Computed values

DFT (r2SCAN) run on LuAuSn (#216), (110) slab, d_slab = 11.8 Å finished: DOS within ~0.2 eV of E_F = 0.370 states/eV per atom
DFT-PBEsol run on FeNiTi2O6 (R3) (remark: doubtful) finished: DOS within ~0.4 eV of E_F = 0.417 states/eV per atom, electron spin polarization in an energy window around E_F = -99.64 %
MACE-MPA-0 (machine-learned potential) run on SrSO3 (P21/m) finished: volume = 15 A^3/atom
DFT-PBE run on NiAgIn₄ (#97), (100) slab, d_slab = 6.8 Å finished: γ_surf = 0.5 J/m²